Computed values

1. trigonal PtLaSbO₆ in P312, neutral antimony self-interstitial, supercell of 54 atoms: OFR2 net spin moment of the cell 1 μB, largest spin moment on one atom 0.229 μB
2. monoclinic TaSnO₃ in C2, (100) facet, film 5.2 angstroms in thickness: r²SCAN+D3(BJ)-ATM electron affinity 4.31 eV
3. orthorhombic InBiS₃ in Pnma: r2SCAN formation energy -0.62 eV/atom
4. monoclinic CdAuCsTe₂ in C2/m, bismuth substitutional on tellurium, substitution level 1/12: MS-PBEl calculated gap between filled and empty levels 0.000 eV